MoTaS3Se in P3m1, Sb atom occupying a Se lattice site (next to 3 Ta), 1 in 6 / HSE06+D3(BJ) (remark: doubtful: it includes the strain energy of another functional's geometry) / substitution energy: 1.93 eV
intermetallic Sc2RuCo(110) slab in P4/mmm, 8.8 Å film / HISS / work function: 3.92 eV
K2Cu3Ge5O14 in P-1, neutral O vacancy (site 1 of 7), 48-atom cell, from the pure elements / PBEsol (remark: doubtful) / defect formation energy: 2.42 eV
Sr2CuZn2Sb3 in P63/mmc, neutral Zn-on-Cu antisite, 48-atom cell / r2SCAN (remark: doubtful: the moment doesn't fit the electron count, so bands are partly filled on this k-mesh) / net spin moment of the cell: 0.556 μB / largest spin moment on one atom: 0.063 μB
wurtz-stannite FeCu2SiS4, In atom occupying a Si lattice site, 1 in 4 / SOGGA11 / net spin moment of the cell: 16.96 μB / largest spin moment on one atom: 3.257 μB
Fe3Ni2 in Pmna, (100) surface, 8.0 Å film / HSE06 / net moment: 2.15 μB/atom
intermetallic CoAgAl2(110) slab in Fm-3m, 8.5 Å film / r2SCAN / work function: 4.70 eV
Co2V2O7 (cobalt vanadium oxide) in C2/m, (010) face, 12.7 Å film / HSE06 (remark: doubtful) / electron affinity: 4.13 eV
Pd2Sr2SiGe5 in Amm2 / PET-MAD-S 1.6 (machine-learned potential) / transverse speed of sound in a polycrystal: 2.225 km/s / elastic Debye temperature: 271.8 K
Ca2Cu2Si in C2/c / LDA / density of states within about 0.2 eV of the Fermi level: 0.354 states/eV per atom
intermetallic Sc3Ir2Ga4(110) slab in C2/m, 7.8 Å film / r2SCAN+SOC / computed band gap: 0.00 eV
Zr3TiN4 (zirconium titanium nitride) in I4/mmm / LDA / density of states within about 0.2 eV of the Fermi level: 0.376 states/eV per atom